Mo4Ti (space group R-3m) by r2SCAN meta-GGA (remark: 54% if the elements aren't told apart) → share of the equilibrium shape on its main form of face 27.6 %
TcVZr (space group Imma) by r2SCAN meta-GGA (remark: 67% if the elements aren't told apart) → share of the equilibrium shape on its main form of face 25 %
Al3Cu8 (space group C2/m) by r²SCAN+rVV10 (remark: 71% if the elements aren't told apart) → share of the equilibrium shape on its main form of face 36 %
Ac4Te3Tl (space group I4/mmm) by r²SCAN+rVV10 (remark: 88% if the elements aren't told apart) → share of the equilibrium shape on its main form of face 59 %
AsSc5Se4 (space group I4/m) by r²SCAN+rVV10 (remark: 95% if the elements aren't told apart) → share of the equilibrium shape on its main form of face 61 %
Hf4MoIr3 (space group I4/mmm) by r2SCAN meta-GGA (remark: 62% if the elements aren't told apart) → share of the equilibrium shape on its main form of face 34 %
Al4Co5Mn (space group P4/mmm) by r2SCAN meta-GGA (remark: 63% if the elements aren't told apart) → share of the equilibrium shape on its main form of face 33 %
Cd2HgS3 (space group Cc) by r²SCAN+rVV10 → share of the equilibrium shape on its main form of face 32 %, sphericity of the equilibrium shape 0.904
Mo2Cr (space group Cmcm) by r2SCAN meta-GGA (remark: 56% if the elements aren't told apart) → share of the equilibrium shape on its main form of face 35 %
Gd2NiRu3 (space group R-3m) by r2SCAN meta-GGA (remark: 37% if the elements aren't told apart) → share of the equilibrium shape on its main form of face 21 %
Y3SiS2 (space group Immm) by r2SCAN meta-GGA (remark: 91% if the elements aren't told apart) → share of the equilibrium shape on its main form of face 58 %
Zn3TeSe2 (space group Cc) by r²SCAN+rVV10 → share of the equilibrium shape on its main form of face 32 %, sphericity of the equilibrium shape 0.90
N4Y3Zr (space group Cmmm) by r2SCAN meta-GGA (remark: 100% if the elements aren't told apart) → share of the equilibrium shape on its main form of face 67 %
Hf3ScSi4 (space group Pm) by r2SCAN meta-GGA (remark: 66% if the elements aren't told apart) → share of the equilibrium shape on its main form of face 33.6 %
Sc5SbTe4 (space group I4/m) by r²SCAN+rVV10 (remark: 80% if the elements aren't told apart) → share of the equilibrium shape on its main form of face 46 %
AlNd4Se3 (space group I4/mmm) by r²SCAN+rVV10 (remark: 94% if the elements aren't told apart) → share of the equilibrium shape on its main form of face 62 %
CrV5 (space group Cmmm) by r2SCAN meta-GGA (remark: 46% if the elements aren't told apart) → share of the equilibrium shape on its main form of face 34 %
GaSiY2 (space group P21/m) by r²SCAN+rVV10 (remark: 60% if the elements aren't told apart) → share of the equilibrium shape on its main form of face 31 %
In3Se4 (space group R-3m) by DFT (PBEsol) → share of the equilibrium shape on its main form of face 84 %, elongation of the equilibrium shape 1
Pd13Sn2 (space group P-1) by r²SCAN+rVV10 (remark: 64% if the elements aren't told apart) → share of the equilibrium shape on its main form of face 17 %
P4SY5 (space group I4/mmm) by r²SCAN+rVV10 (remark: 100% if the elements aren't told apart) → share of the equilibrium shape on its main form of face 68 %
Cd7InNa12 (space group Cm) by r²SCAN+rVV10 (remark: 68% if the elements aren't told apart) → share of the equilibrium shape on its main form of face 35 %
Dy3Se2Sn (space group Immm) by r²SCAN+rVV10 (remark: 94% if the elements aren't told apart) → share of the equilibrium shape on its main form of face 62 %
Al7Mg5O16 (space group P2/m) by r²SCAN+rVV10 (remark: 66% if the elements aren't told apart) → share of the equilibrium shape on its main form of face 39 %
N5Y4Zr (space group I4/m) by r²SCAN+rVV10 (remark: 100% if the elements aren't told apart) → share of the equilibrium shape on its main form of face 66 %
Fe6Ga (space group R-3m) by r2SCAN meta-GGA (remark: 34% if the elements aren't told apart) → share of the equilibrium shape on its main form of face 22 %
FeGaMn4 (space group C2/m) by DFT (PBEsol) (remark: 51% if the elements aren't told apart) → share of the equilibrium shape on its main form of face 30 %
MgHf4N5 (space group I4/m) by DFT (PBEsol) (remark: 98% if the elements aren't told apart) → share of the equilibrium shape on its main form of face 64.7 %
C3N4Zr8 (space group C2/m) by r2SCAN meta-GGA (remark: 100% if the elements aren't told apart) → share of the equilibrium shape on its main form of face 34 %
Zr5TaN6 (space group C2/m) by r2SCAN meta-GGA (remark: 100% if the elements aren't told apart) → share of the equilibrium shape on its main form of face 67 %
BiSc3Te2 (space group Immm) by DFT (PBEsol) (remark: 100% if the elements aren't told apart) → share of the equilibrium shape on its main form of face 67 %
Co4CuTi3 (space group R-3m) by r2SCAN meta-GGA (remark: 66% if the elements aren't told apart) → share of the equilibrium shape on its main form of face 37 %